Calculated properties

interstitial Cl in amorphous InGaZnO4 (cooled at 3 K/ps), Fermi level at the conduction band minimum, against ½Cl2
functional: HSE06 (relaxed in HSE06)
remark: a learned potential made the glass; not checked against measurements
σ(E_f) over sites, q = -1: 0.34 eV